DFT results

Hf2Te11 [No. 12], element: Te / r²SCAN, with a core hole / mean Te 3d5/2 binding energy with a core hole 572.38 eV / range of the Te 3d5/2 binding energies over the sites 0.50 eV